DFT results

Nb3 S4 [P6_3/m, #176], As_Nb defect, site fraction 1/12 / PBEsol / substitution energy 3.73 eV
Ca2 Pt4 Si3 Zn1 [P-4m2, #115], Ga_Pt defect (site 2 of 3), site fraction 1/16 / PET-MAD-S 1.6 (machine-learned potential) / substitution energy 1.47 eV
Ag3 Cu2 La2 [C2/m, #12], In_Ag defect (11-fold site), site fraction 1/12 / PBEsol / substitution energy -0.29 eV
CdO [I4/mcm], Cl substituting for O, 1 in 16 / MACE-MPA-0 (machine-learned potential) / substitution energy 1.06 eV
S1 Sn1 Te1 [R3m, #160], Hf_Sn defect (3-fold site), site fraction 1/8 / HSE06 (remark: doubtful: it includes the strain energy of another functional's geometry) / substitution energy -2.85 eV
As4 B1 Ga2 In1 [R3m, #160], Zn_In defect, site fraction 1/4 / HSE06 / substitution energy -0.16 eV
MgHg3Se2Te2 [Cmm2], As substituting for Se, 1 in 8 / HSE06 (remark: doubtful: it includes the strain energy of another functional's geometry) / substitution energy 1.85 eV
As1 In1 S4 [I-4, #82], Ga_In defect, site fraction 1/5 / PBEsol / substitution energy -0.31 eV